Simulation summary

| crystal | space group | theory | hole mobility at 300 K (AMSET) [cm²/(V s)] | p-type PF_max (AMSET, 300 K) [μW/(cm K²)] | S (AMSET, p = 10¹⁹ cm⁻³, T = 300 K) [μV/K] | p-type zT_max at 300 K for an assumed κ_lat | second-best-axis μ_p at 300 K computed with AMSET [cm²/(V s)] | polar optical phonon scattering rate of holes in the pure crystal at 300 K [per ps] |
|---|---|---|---|---|---|---|---|---|
| AgMg2InTe4 | I-42m | AMSET without the carriers' screening of phonons (r²SCAN's bands fitted to HSE06's, with spin-orbit coupling) | 45 | 7.9 | 307 | 0.20 | 46 | 52.2 |